Calculated properties

* hexagonal Cu6CoNi (P-6m2): DFT (LDA) (remark: doubtful: it includes the strain energy of another functional's geometry) formation energy 0.1 eV per atom
* tetragonal Sr2Pd4As3Sb (P-4m2): LAK (remark: doubtful: it includes the strain energy of another functional's geometry) formation energy -0.7 eV per atom
* monoclinic Ti3Ta2N4 (C2/m), at 4 GPa: DFT-r2SCAN density of states within about 0.2 eV of the Fermi level 0.381 states/eV per atom, shear modulus (Hill average) 147.1 GPa, Young's modulus (Hill average) 379.5 GPa, Poisson's ratio (Hill average) 0.290, longitudinal speed of sound in a polycrystal 7.152 km/s, transverse speed of sound in a polycrystal 3.890 km/s
* orthorhombic Ti5NbCo6 (Immm): DFT-PBEsol density of states within about 0.4 eV of the Fermi level 0.922 states/eV per atom, shear modulus (Hill average) 56.34 GPa, Young's modulus (Hill average) 154.5 GPa, Poisson's ratio (Hill average) 0.371, longitudinal speed of sound in a polycrystal 6.069 km/s, transverse speed of sound in a polycrystal 2.745 km/s